First-principles data

compound, case, method, remark, result
"a-SiO2 (1 OH per 6 Si, Si36O75H6 supercell)", "one CO2 molecule, at one cell's bottleneck, in a ring of 10 Si and 10 O atoms, centred 1.91 Å from the nearest atom of the undisturbed glass, closest contact O to H 2.18 Å, at the transition state", r²SCAN+rVV10, the glass is a bond-switching model, "highest harmonic frequency of the guest (host atoms fixed) 2440 1/cm; guest harm. vib. freq. (2nd highest, glass fixed) 1370 1/cm; ω_harm of the guest (3rd highest mode, fixed host) 620 1/cm; rigid-host harmonic frequency ω of guest mode 4 (in descending order of frequency) 580 1/cm; rigid-host harmonic frequency ω of guest mode 5 (in descending order of frequency) 290 1/cm; rigid-host harmonic frequency ω of guest mode 6 (in descending order of frequency) 250 1/cm"
amorphous In-Ga-Zn oxide (In:Ga:Zn = 4:2:3), "O atom (bonded to 1 In and 3 Zn at 1.89 to 2.18 Å), defect-free, quenched sample 3", r²SCAN, such values missed their lab check; a learned potential made the glass, nuclear quadrupole coupling constant C_Q of ¹⁷O 2.40 MHz; asymmetry parameter η of the electric field gradient tensor 0.69